diamond cubic Si (space group Fd-3m), N on Si's site, neutral, 1 unpaired electron, N relaxed off the site
functional: HSE
remark: from a small supercell, whose images affect the defect strongly
d(N–Si) for the 3 closest Si neighboring N or its starting site: 1.85 Å
spring constant for stretching between nitrogen and each of the 3 closest silicon atoms adjacent to it or to its initial position: 8.4 eV/Å²
nitrogen–silicon separation for the 4th closest Si in the combined coordination environment of N and its unrelaxed site: 3.12 Å
N–Si bond-stretching force constant (4th closest Si atom among the neighbours of N and of its original site): 0.4 eV/Å²